crystal & space group & functional & result & experiment \\
\hline
orthorhombic Co3 Cu1 S8 Sn2 & Imm2 & DFT-r2SCAN & D(E$_{F}$) with spin-orbit interaction 0.12 per eV per atom & - \\
tetragonal Ca1 La2 Pt2 & P4/mbm & DFT-r2SCAN & small-sphere absorption in water over the 400–700 nm range 21 μm²/μm³; small-sphere absorption in water over the 700–1350 nm range 5.9 μm²/μm³ & - \\
orthorhombic O7 P2 Pd1 Sr1 & Imma & DFT-r2SCAN & B$_{0}$ 70 GPa & - \\
cubic Pt3 Se4 & Fd-3m & DFT-r2SCAN & Im ε$_{inter}$ at ħω = 3 eV 8.0; Im ε$_{inter}$ at ħω = 5 eV 5.2 & - \\
monoclinic Mo2 Pd3 Pt2 & C2/m & DFT-r2SCAN & calculated band-gap energy 0.00 eV & - \\
tetragonal Al2 Cu5 Si1 & I4/mmm & DFT-r2SCAN & N_3d(E$_{F}$) of Cu in states/(eV·Cu atom) 0.097; N_3p(E$_{F}$) of Al in states/(eV·Al atom) 0.26; N_3p(E$_{F}$) of Si in states/(eV·Si atom) 0.39 & - \\
monoclinic K$_{3}$CmAs$_{2}$S$_{8}$ & C2/c & r²SCAN+rVV10 & opposite-spin valence band edge below the VBM 0.05 eV; E$_{CBM}$(opposite spin) − E$_{CBM}$ 0.01 eV & - \\
cubic Cl6 Ni1 Pb1 Rb2 & Fm-3m & DFT-HSE06 & calculated direct gap E$_{g}$^dir 3.43 eV; calculated fundamental gap including spin–orbit effects 3.19 eV & - \\
tetragonal Mg1 Ru4 Si3 & P4/mmm & DFT-r2SCAN & elastic stiffness constant C$_{11}$ 416 GPa; elastic stiffness constant C$_{12}$ 189 GPa; elastic stiffness constant C$_{13}$ 142 GPa; elastic stiffness constant C$_{33}$ 411 GPa; elastic stiffness constant C$_{44}$ 111 GPa; elastic stiffness constant C$_{66}$ 154 GPa & - \\
triclinic C$_{22}$H$_{12}$Br$_{4}$FeO$_{2}$S$_{16}$ & P1 & r²SCAN+rVV10 & plasma energy 0.65 eV; rms Fermi velocity ⟨v_F²⟩^(1/2) 1.47 ×10⁵ m/s; ρ$_{0}$ × λ 211 ×10⁻¹⁶ Ω m²; smallest principal plasma frequency 0.04 eV; largest principal value of ω$_{p}$ 1.09 eV; product of bulk resistivity and mean free path (ρ$_{0λ}$) along the optimal axis 79.4 ×10⁻¹⁶ Ω m² & - \\
orthorhombic As1 Sc4 Se3 & Cmmm & DFT-r2SCAN & average volume per atom 20.5 A^3/atom & - \\
orthorhombic caesium lead bromide & Pnma & r²SCAN+rVV10 & ΔE$_{hull}$ 14 meV atom⁻¹; E$_{coh}$ 3.14 eV/atom; density 4.92 g/cm³; formation energy per atom including spin-orbit coupling -1.422 eV/atom & density = 4.87 g/cm³ (orthorhombic, 300 K) \\
monoclinic Ca3 O12 Sn4 Sr1 & Pm & DFT-r2SCAN & calculated direct gap E$_{g}$^dir 3.18 eV; calculated fundamental gap including spin–orbit effects 3.05 eV & - \\
tetragonal Co5 Fe1 Ti4 & P4/mmm & DFT-r2SCAN & maximum ρλ over the transport axes 14.9 ×10⁻¹⁶ Ω m²; spin polarisation of the current 46 % & - \\
monoclinic Mg2 N3 Nb1 & C2/m & DFT-r2SCAN & avg. Bader charge (Mg) 1.72 e; avg. Bader charge (Nb) 2.46 e; avg. Bader charge (N) -1.97 e & - \\
monoclinic Cr2 Mn1 Te6 Tl2 & C2/m & r²SCAN+rVV10 & net spin moment 0.84 μB per atom & - \\